Simulation summary

* La4Ni3PtO10 in P-1: HSEsol calculated VBM–CBM gap 2.77 eV
* LuCo3CuC in P6/mmm, hexagonal, under uniaxial strain of -0.8% in the [0001] direction: r2SCAN calculated VBM–CBM gap 0.00 eV
* CrPSiO in Pmc2_1, orthorhombic: PBEsol (remark: not the ground state) calculated VBM–CBM gap 0.00 eV
* CuAu-ordered In0.5Ga0.5P: PBE0@PBE calculated VBM–CBM gap 2.43 eV [experimental value: In0.5Ga0.5P (phase not stated): band gap = 1.83 eV (p-type layer in tandem cell)]
* V4GaC2As in P-6m2: PBEsol calculated VBM–CBM gap 0.00 eV
* CuCd2ScTe4 in Aem2: PBEsol calculated VBM–CBM gap 0.91 eV
* Ba2Ni2Pd2Sb3 in I-4m2, tetragonal, in the Ba2Pt2Pd2Sb3 lattice: LDA calculated VBM–CBM gap 0.00 eV
* Pt3TaTeSe7 in Pm, monoclinic: HSE06+D3(BJ) calculated VBM–CBM gap 0.00 eV
* LaCdIn2Al4 in P4/mmm, tetragonal, under uniaxial strain of -1.5% in the [110] direction: HSE12s calculated VBM–CBM gap 0.00 eV
* MoRu5 in Cmmm, orthorhombic, (001)-plane biaxial strain: +2%: PBEsol calculated VBM–CBM gap 0.00 eV
* ordered Ga0.4Sc0.6N in C2/m, monoclinic, (010)-plane biaxial strain: +1%: LAK calculated VBM–CBM gap 1.74 eV
* Y2TiCu6 in P6/mmm, hexagonal: HSE06 calculated VBM–CBM gap 0.00 eV